| formula | symmetry | case | theory | result |
|---|---|---|---|---|
| Mg2 Pd3 Sc1 | P4/mmm, No. 123 | uniaxial [110] strain of +3% | sX-LDA | electronic DOS in a window of about ±0.2 eV centered on the Fermi energy 0.408 states/eV per atom |
| Cu1 La1 Ni1 Si1 | P63mc, No. 186 | same cell size and shape as SrNiCuSi | WC | electronic DOS in a window of about ±0.2 eV centered on the Fermi energy 0.717 states/eV per atom |
| L21 VNi2Sn | - | - | DFT (r2SCAN) | electronic DOS in a window of about ±0.2 eV centered on the Fermi energy 1.038 states/eV per atom; Fermi-surface average of vF 2.287 10⁵ m/s; spin polarisation in the vicinity of the Fermi level 39.18 %; maximum site-projected spin moment 1.815 μB |
| Pd2 Sn1 Ti1 | P4/mmm, No. 123 | - | TM | electronic DOS in a window of about ±0.2 eV centered on the Fermi energy 0.343 states/eV per atom; Fermi-surface average of vF 5.227 10⁵ m/s |